First-principles data

r2SCAN+rVV10 predicts that C13H14CuN2O6 in P-1 has an electron effective mass m_n* (density of states) of 9.9 m₀, a N_c at 300 K of 7.8e+20 cm⁻³, an energy of the next same-spin conduction band above the lowest conduction band of 0.03 eV, a density of states effective mass of holes of 16 m₀, a VB effective density of states at 300 K of 1.7e+21 cm⁻³ and a ΔE to next VB (same spin) of 0.15 eV.

r2SCAN+rVV10 predicts that Al2Se5 in No. 87 has a bulk elastic modulus of 30 GPa.